With DFT (r2SCAN), we obtain for an O atom (bonded to 1 In, 1 Ga and 1 Zn; 3.71 Å from the defect) at an O vacancy (charge 0; the missing O was bonded to 3 In; nearest metals In at 1.7 Å, In at 2.1 Å, In at 2.4 Å, Ga at 2.9 Å and Ga at 3.5 Å) in a-InGaZnO₄ model prepared by cooling at 3 K/ps (remark: not checked against measurements; a learned potential made the glass; with the core hole its sign may differ) an initial-state O 1s core-level binding energy shift relative to the O average in the defect-free film of -0.44 eV and a defect-induced initial-state shift in the O 1s binding energy of the same atom of 0.12 eV.